The (100) surface of AlVO4 (I-4m2) (3.7 Å film) was studied in PET-OMat-S (machine-learned potential), where its γ_surf equals 0.33 J m⁻².

The (010) surface of Bi3SbS2Te4 (Cm) (8.4 Å film) was studied in LDA, where its γ_surf equals 0.50 J m⁻².

Within PET-OMat-S (machine-learned potential), the (11-20) surface of HfTiVN3 (P3m1) (7.7 Å film) is found to have a γ_surf of 2.32 J m⁻².

body-centered cubic tungsten (111) (3.6 Å film) was studied in r²SCAN+rVV10 (remark: doubtful: it includes the strain energy of another functional's geometry), where its γ_surf equals 4.05 J m⁻². As measured, W (Im-3m) has a mean surface energy of 2.8 J/m² (crystal-vapor).

A (0001) slab of tantalum digermanide (TaGe₂) (No. 180) (4.5 Å film) was studied in AM05 (remark: doubtful: it includes the strain energy of another functional's geometry), where its γ_surf equals 1.86 J m⁻².

Within LDA, Pb₃Sn₂Se₂Te₃ (010) (No. 44) (9.4 Å film) (remark: doubtful: it includes the strain energy of another functional's geometry) is found to have a γ_surf of 0.36 J m⁻².

Within PBEsol, BaPb (100) (No. 63) (7.9 Å film) is found to have a γ_surf of 0.71 J m⁻².

Within PBE, MoNi (101) (No. 123) (12.8 Å film) (remark: doubtful: it includes the strain energy of another functional's geometry) is found to have a γ_surf of 2.25 J m⁻².

YScInN₃ (110) (No. 107) (7.1 Å film) was studied in SevenNet-0 (machine-learned potential), where its γ_surf equals 0.83 J m⁻².

Within PBEsol, a (001) slab of zirconium germanate (ZrGeO₄) (No. 88) (7.9 Å film) is found to have a γ_surf of 1.08 J m⁻².

Within PET-MAD-S 1.6 (machine-learned potential), TaPtAl₂ (010) (No. 26) (11.3 Å film) is found to have a γ_surf of 2.40 J m⁻².

Within PET-OMat-S (machine-learned potential), beta-silicon nitride (0001) (4.4 Å film) is found to have a γ_surf of 2.82 J m⁻². As measured, Si3N4 (phase not stated) has a mean surface energy of 1.8 J/m² (clean powder).

HgZnTe₂ (112̄0) (No. 156) (4.5 Å film) was studied in PBE, where its γ_surf equals 0.09 J m⁻².

ScAlCTe (112̄0) (No. 160) (7.6 Å film) was studied in PBEsol, where its γ_surf equals 0.73 J m⁻².

Within PBE+D3, InGaAlAs₃ (010) (No. 8) (6.2 Å film) (remark: doubtful: it includes the strain energy of another functional's geometry) is found to have a γ_surf of 0.80 J m⁻².

Ga₂AlAs₃ (112̄0) (No. 156) (6.1 Å film) was studied in LDA (remark: doubtful: it includes the strain energy of another functional's geometry), where its γ_surf equals 0.89 J m⁻².

VWCN (112̄0) (No. 160) (6.0 Å film) was studied in PBEsol, where its γ_surf equals 2.37 J m⁻².

Within MACE-MPA-0+D3(BJ) (machine-learned potential), Sn₃SiGe₂C₆ (010) (No. 8) (10.2 Å film) is found to have a γ_surf of 1.53 J m⁻².

KSrCO₃F (112̄0) (No. 187) (13.1 Å film) was studied in SevenNet-l3i5+D3(BJ) (machine-learned potential), where its γ_surf equals 0.56 J m⁻².

Within PBEsol, hexagonal yttrium oxysulphide (112̄0) (7.5 Å film) is found to have a γ_surf of 1.28 J m⁻².

Within PBEsol, B20 AlPt (001) (9.7 Å film) is found to have a γ_surf of 1.65 J m⁻².

CoFe (010) (No. 65) (11.9 Å film) was studied in PBE (remark: doubtful: it includes the strain energy of another functional's geometry), where its γ_surf equals 2.29 J m⁻².

Pb₅S₄Se (110) (No. 139) (11.8 Å film) was studied in r2SCAN (remark: doubtful: it includes the strain energy of another functional's geometry), where its γ_surf equals 0.15 J m⁻².

Within LDA, Hf₃ZrN₄ (100) (No. 44) (6.2 Å film) is found to have a γ_surf of 3.05 J m⁻².